| Crystal | Space group | System | Method | Remark | Result |
|---|---|---|---|---|---|
| Al2SbAs | P-4m2 | neutral Sb vacancy, 32-atom cell, from the pure elements | PET-OMat-S+D3(BJ) (machine-learned potential) | - | defect formation energy 2.5 eV |
| PdAuSn₈ | - | slab model of the (010) surface, around 12 Å in thickness, indices relative to the ordered structure's axes, outermost Sn exchanged for Bi | PBEsol | doubtful | density of states within about 0.2 eV of the Fermi level 0.559 states/eV per atom |
| RuCo₂ | P3̄m1 | (0001)-oriented surface, thickness t = 18.3 Å | LDA | not the ground state | net moment 0.8 μB/atom |
| ordered AgAl₀.₅In₀.₅O₂ | P3̄1m | - | PBEsol | doubtful | hole mass (harmonic mean over directions) 2.483 m_e |